Nb3B2 (110) (P4/mbm)/AlPO4 (0001) (P3_121) interface by r2SCAN+rVV10 → smallest cross-interface atomic separation 2.16 angstrom, interfacial dipole shift 0.02 eV
interface between Tl (0001) and ZnO (10−10) by r2SCAN+rVV10 → film–substrate separation 2.41 angstrom
GaN (100) (F-43m) deposited on Ca4P2O (001) (I4/mmm) by r2SCAN+rVV10 with HSE06 band edges → hole barrier from GaN into Ca4P2O -1.20 eV, electron barrier from Ca4P2O into GaN -0.24 eV
Pt3Sn (111)–1L-ZrNCl interface by r2SCAN+rVV10 with HSE06 band edges (remark: this method failed a lab check: a barrier's change between two contacts, against spectra) → electron injection barrier 0.385 eV, hole injection barrier 2.497 eV
PtSeTe/MoTeS heterobilayer by r2SCAN+rVV10 with HSE06 band edges (remark: unreliable, as it has next to no gap) → electron barrier from MoTeS into PtSeTe 0.846 eV
interface of Zn0.3125Cd0.6875S0.25Se0.5625Te0.1875 with GaPSb (Sb content 87.5%) on In0.9375Al0.0625As(110) by HSE06 with spin–orbit coupling (remark: this method failed a lab check: barrier for electrons) → electron barrier from Zn0.3125Cd0.6875S0.25Se0.5625Te0.1875 into GaP0.125Sb0.875 0.483 eV
Zr2Si in contact with β-Ga2O3 (100) by r2SCAN with HSE06 band edges (remark: this method failed its lab check) → electron injection barrier 0.06 eV, hole injection barrier 4.13 eV
F-43m InAs(110) on P-4m2 CdZnTe2(100) [zincblende (110)], fit 3 by r2SCAN+rVV10 with HSE06 band edges (remark: this method missed its lab check) → hole barrier from InAs into CdZnTe2 0.14 eV, electron barrier from CdZnTe2 into InAs -1.10 eV
crystalline Mo3HfC4/amorphous HfO2 gate stack, with 4.5 O/nm² at the interface by r²SCAN (remark: a learned potential made the glass) → metal work function after separation from the dielectric 5.310 eV
amorphous Al0.6B0.4O1.5 on GaN by r²SCAN (remark: a learned potential made the glass) → insulator density 2.361 g/cm3, ε∞ of the gate dielectric 2.344
interface between CuPd (110) and rutile-type GeO2 (100) by r2SCAN+rVV10 with HSE06 band edges → electron injection barrier -0.19 eV
Pbcn W2C(111) on I41/amd MoB(001) by r2SCAN+rVV10 → ideal work of separation (W_sep) 4.35 J/m^2, smallest cross-interface atomic separation 2.07 angstrom, contact potential across the interface -0.22 eV
Ba2ZnAs2 (010) (Ibam) deposited on AgInO2 (01-12) (R-3m) by r2SCAN+rVV10 with HSE06 band edges → hole barrier from Ba2ZnAs2 into AgInO2 1.37 eV, electron barrier from AgInO2 into Ba2ZnAs2 0.87 eV
K2MgH4 (001) (I4/mmm)/TiO2 (100) (P4_2/mnm) interface by r2SCAN+rVV10 → ideal work of separation (W_sep) 0.28 J/m^2, smallest cross-interface atomic separation 2.73 angstrom, interfacial dipole shift -1.78 eV
Ru(0001) on Si-ended V3Si(111) (A15 structure) by r2SCAN+rVV10 (remark: this method failed its lab check) → separation work 4.74 J/m^2, metal–substrate work of adhesion Wa (not exceeding 2σ_metal) 4.74 J/m^2, angle of contact 62 °
Nb3Cu/amorphous Al2O3 gate stack by r2SCAN with HSE06 band edges (remark: a learned potential made the glass; doubtful) → hole injection barrier 4.48 eV